DFT results

formula, case, method, r(F-Hf) [Å], Δz above the uppermost heavy atom of the adsorbate-free surface [Å]
bare (0001)-oriented cobalt surface, "F atom (bonded to Hf; one of 2 alike) of intact adsorbed HfF4, at a coverage of 1.19/nm²", r2SCAN+rVV10, 1.88, 3.6